Compound; Space group; Functional; Result
Zr₃Pd₂Zn; P4mm; r2SCAN; "absorption cross section per unit volume of a small sphere in water from 400 to 700 nm 15 μm²/μm³; absorption cross section per unit volume of a small sphere in water from 700 to 1350 nm 5.0 μm²/μm³"
Sc₄Ru₂In₅; P2/m; r2SCAN; "mean net atomic charge of Sc from Bader analysis 1.45 e; mean net atomic charge of Ru from Bader analysis -1.63 e; mean net atomic charge of In from Bader analysis -0.51 e"
MgMnGe2O6; P21/c; r2SCAN+U; E_form -2.2 eV per atom
Ag₂Mn(BO₃)₂; R3̄; r2SCAN+U; "principal EFG component Vzz at the B site 2.78 ×10²¹ V/m²; ηQ(B) 0.00; absolute value of the nuclear quadrupole coupling constant of boron 2.73 MHz; highest zero-field quadrupole resonance frequency of the B nuclei 1.37 MHz; principal EFG component Vzz at the O site -8.03 ×10²¹ V/m²; ηQ(O) 0.77"
Ca₂Cu₄AlGe₃; P4̄m2; r2SCAN; "real part ε1 of the complex permittivity for 633 nm light -4.3; optical dielectric constant (imaginary part, 633 nm) 11"
Rb₂MoO₂F₄; Ama2; r2SCAN; "mean Rb Bader volume 24.6 Å^3; mean Mo Bader volume 8.6 Å^3; mean O Bader volume 16.4 Å^3; mean F Bader volume 15.0 Å^3"
SrHfF₆; Cmme; r2SCAN; "absolute value of the nuclear quadrupole coupling constant of hafnium 1730 MHz; highest zero-field quadrupole resonance frequency of the Hf nuclei 371 MHz"
La₂CoIr₃Si₄; P4̄m2; r2SCAN; D(EF) 0.60 per eV per atom
KLi₂VS₄; Ama2; r2SCAN+rVV10; "mh* (∥ b) 1.2 m₀; m*h,a 1.3 m₀; mh* along c 1.8 m₀"
MgZnTe2; Pna21; r2SCAN+rVV10; "ΔE_hull 17 meV/atom; cohesion energy 2.89 eV per atom; calculated density 4.66 g cm⁻³; formation energy E_f calculated with spin–orbit coupling (SOC) -0.755 eV per atom"
Mg₄In₃Bi; Pmma; r2SCAN; "number of electrons in occupied 6p states per Bi atom 3.8; mean energy of the filled bismuth 6p states measured from the Fermi level -3.33 eV"
LaRuPN; P4/nmm; r2SCAN; "mean La Bader volume 20.2 Å^3; mean Ru Bader volume 16.0 Å^3; mean P Bader volume 11.6 Å^3; mean N Bader volume 16.0 Å^3"
CaFeO₂I; C2/m; r2SCAN+U; "effective electron mass in the a direction 16 m₀; electron effective mass along b 20 m₀"
Ir₂In₂Ga; Ibam; r2SCAN; "plasma frequency 3.77 eV; RMS Fermi velocity 5.09 ×10⁵ m/s; λ × ρ0 19.0 ×10⁻¹⁶ Ω m²; lowest plasma frequency ωp 2.85 eV; max. plasma freq. 5.09 eV; ρλ product along the best axis 10.3 ×10⁻¹⁶ Ω m²"
La₂NiGeN; P2₁/m; r2SCAN; theoretical energy band gap 0.0 eV
Ca₂MgPd₄Sn₃; P4̄m2; r2SCAN; "absorption cross section per unit volume of a small sphere in water from 400 to 700 nm 34 μm²/μm³; absorption cross section per unit volume of a small sphere in water from 700 to 1350 nm 5.0 μm²/μm³"
La₂Ir₄Ga₃Sn; P4̄m2; r2SCAN; DOS at the Fermi level (SOC included) 0.50 per eV per atom
Sc₆PTe₃S₂; C2/m; r2SCAN; ρλ figure of merit along the worst transport axis 78.1 ×10⁻¹⁶ Ω m²
AgNb₄O₉(AsO₄); Cmcm; r2SCAN shifted to the HSE06 gap; "long-wavelength limit of the optical refractive index n∞ 2.06; optical permittivity ε_opt 4.23; refractive index at 589 nm 2.12; Δn(λ → ∞) 0.159; birefringence at 589 nm 0.179; Abbe number Vd 23"
Ba₂LaGaS₅; Cmc2₁; r2SCAN+rVV10; E_form -2.1 eV per atom
LiMgPSe4; I-4; r2SCAN+rVV10 shifted to the HSE06 gap; "n(E ⊥ c) at 589 nm 2.39; refractive index nc at 589 nm 2.27"
BaSrMnO₄; I4mm; r2SCAN+U; total magnetic moment per atom 0.0 μB/atom
RbBaAs₃; C2/m; r2SCAN+rVV10; "principal EFG component Vzz at the Rb site -2.70 ×10²¹ V/m²; ηQ(Rb) 0.64; absolute value of the nuclear quadrupole coupling constant of rubidium 8.72 MHz; highest zero-field quadrupole resonance frequency of the Rb nuclei 4.65 MHz; principal EFG component Vzz at the Ba site 6.11 ×10²¹ V/m²; ηQ(Ba) 0.40"
SrCu4Ga2; I4/mcm; r2SCAN; "unscreened free-carrier plasma energy ħω_p 5.23 eV; unscreened plasma energy (minimum over polarisation directions) 4.79 eV; first (lowest) plasmon energy 2.10 eV; width of the transparency window above the plasmon 0.00 eV; plasmonic quality factor −ε1/ε2 at 633 nm 0.75; solar absorptance of an opaque sample 34 %"
Nb₆RuPt; Pm3̄; r2SCAN; E_form -0.4 eV per atom
Ca₃SbP; C2/m; r2SCAN + SOC; "hole-band spin splitting 0.00 meV; valence-band spin-splitting coefficient α 0.00 eV Å; conduction band spin-splitting energy 0.00 meV; k-linear conduction-band spin-splitting coefficient 0.00 eV Å"
Ca₂AgZn₁₆; R3m; r2SCAN; bulk modulus B0 81 GPa
Ag2TeSe3; Cc; r2SCAN+rVV10; "Ag 4d PDOS at EF (states/eV/Ag atom) 0.018; Te 5s PDOS at EF (states/eV/Te atom) 0.007; Te 5p PDOS at EF (states/eV/Te atom) 0.097; Se 4p PDOS at EF (states/eV/Se atom) 0.059"
Sc₄Co; I4₁/amd; r2SCAN; "volume magnetization μ0M 0.092 T; spin polarisation at the Fermi level 21 %"
Zr₂TiNi₂Pd₂As₄; Pm; r2SCAN; "plasma frequency 1.13 eV; RMS Fermi velocity 2.30 ×10⁵ m/s; λ × ρ0 98.5 ×10⁻¹⁶ Ω m²; lowest plasma frequency ωp 0.92 eV; max. plasma freq. 1.27 eV; ρλ product along the best axis 76.9 ×10⁻¹⁶ Ω m²"
Mg2NbMoO6; R3; r2SCAN+U; "dE_g/dP -8.0 meV/GPa; theoretical band-gap deformation potential dE_g/d ln V 1.44 eV; theoretical volume deformation potential of the minimum direct band gap 1.06 eV; slope of ln(magnetic moment) vs. ln(volume) 0.15; bulk modulus of elasticity 180 GPa"
K₂UCl₅; Pnma; HSE06; theoretical direct gap Eg^dir 3.22 eV